First-principles data

HCOOH* → COOH* + H* on Rh(211) precovered with 5.6 Cl/nm², surface cell area 1.07 nm²
functional: RPBE//rev-vdW-DF2
remark: the barrier may be too high, as the path starts above the reactants' lowest state; the reactant is unbound in this method, so this means little
activation barrier from the adsorbed reactant: 0.79 eV

CH₃C(O)CHC(CH₂)O* → CH₃CCHC(CH₂)O* + O* on the Al-terminated NiAl(100) surface
functional: RPBE//rev-vdW-DF2
activation barrier from the adsorbed reactant: 0.44 eV

fragmentation of surface-bound Co(CH₂CHCH₂)(CO)₃ into Co(CO)₃ and CH₂CHCH₂ adsorbates on Si-terminated CoSi₂(111) after preadsorption of 8.1 × 10¹⁴ Cl atoms/cm², surface cell area 1.49 nm²
functional: rev-vdW-DF2
remark: this method missed its lab check on clean surfaces' barriers; the surface itself rearranges; a lower path may have been missed
activation barrier from the adsorbed reactant: 2.28 eV
energy of the transition state relative to the gas-phase reactant: 1.86 eV

the reaction Al(N(CH3)2)(Cp)* → Al(Cp)* + N(CH3)2* on Al-terminated Ni2Al3(10-11)
functional: RPBE//rev-vdW-DF2
activation barrier from the adsorbed reactant: 0.26 eV

surface reaction SiI₃OH* → SiI₃* + OH* on tetragonal MoSi₂(110) (Mo/Si termination)
functional: optB88-vdW//rev-vdW-DF2
remark: the same calculation in rev-vdW-DF2 missed its lab check
activation barrier from the adsorbed reactant: 1.24 eV
energy of the transition state relative to the gas-phase reactant: -1.79 eV

reaction Si3H8* → SiH3SiHSiH3* + H* on Si-terminated C54-TiSi2(111) precovered with 3.9 (Cp) per nm², surface cell area 1.82 nm²
functional: rev-vdW-DF2
remark: this method missed its lab check on clean surfaces' barriers; it may split as it lands; the layer has a lower arrangement that the search missed; the surface itself rearranges; the layer rearranges into a higher form than its reference, and a lower one may exist; the barrier may be too low, as DFT didn't follow the whole path
activation barrier from the adsorbed reactant: 2.09 eV

reaction Ir(cod)(Cp)* → Ir(cyclo[CCH2CH2CHCHCH2CH2CH])(Cp)* + H* on Ir(211) precovered with 7.7 NH per nm², 1.82 nm² cell, cod: 1,5-cyclooctadiene
functional: rev-vdW-DF2
remark: this method missed its lab check on clean surfaces' barriers; an adsorbate's ring lies on the surface, and has nearly left its metal
activation barrier from the adsorbed reactant: 1.06 eV

surface step Al(C₂H₅)Cl* → AlCl* + C₂H₅* on aluminum/copper-terminated θ-CuAl₂(101)
functional: RPBE//rev-vdW-DF2
activation barrier from the adsorbed reactant: 0.89 eV